First-principles data

HISS predicts that a dangling bond on a Ga atom back-bonded to two Sb and one O, near the interface between Al2O3 and GaSb(001) terminated by Ga (0.2 Å into the GaSb from interface 1, the upper cation-terminated (001) face of GaSb against Al2O3, total charge 0, reaction: Ga• + H2O → Ga-OH + H) (remark: one path at one site in one model; the released atom ends up bonded, not free; more than one step, with one saddle converged; not checked against measurements) has an ETS relative to neutral DB + H2O(g) of 0.75 eV.

r2SCAN meta-GGA predicts that a Si dangling bond (backed by three O) near the interface of SiO2 on Si(110) (4.3 Å into the amorphous SiO2 from interface 2, total charge 0, reaction: Si• + H2O → Si-OH + H) (remark: one path at one site in one model; an end point may not be fully relaxed; more than one step, with one saddle converged; r2SCAN's zero-point terms may not suit the hybrids; not checked against measurements) has an ETS relative to neutral DB + H2O(g) of 0.01 eV.

RPBE predicts that Si• with Ge, O and Si back bonds near the interface of HfO2/SiO2 on Si0.5Ge0.5(001) coherently strained to Si (0.7 Å into the Si0.5Ge0.5 from interface 1, the upper (001) face of Si0.5Ge0.5 against SiO2, total charge 0, reaction: Si• + H2O → Si-OH + H) (remark: one path at one site in one model; the released atom ends up bonded, not free; r2SCAN's zero-point terms may not suit the hybrids; not checked against measurements) has an ETS relative to neutral DB + H2O(g) of 0.79 eV.